First-principles data

methylated amorphous SiO2 with 2.8 × 10¹⁴ Si-CH3/cm² and 1.4 × 10¹⁴ OH/cm² (SiOCH model), 1-octanethiol adsorbed, 2.90 nm² cell
functional: transition-state theory on optB88-vdW//r²SCAN+rVV10
remark: not checked against measurements; one patch of a glass that a learned potential made; the slab may have a lower form
Arrhenius desorption activation energy of the intact molecule at 250 °C: 1.03 eV
log10 of the molecular desorption rate constant in s⁻¹ at 150 °C: 6.5
log10 of the molecular desorption rate constant in s⁻¹ at 250 °C: 8.8
log10 of the molecular desorption rate constant in s⁻¹ at 350 °C: 10.4
log10 of the molecular desorption rate constant in s⁻¹ at 450 °C: 11.5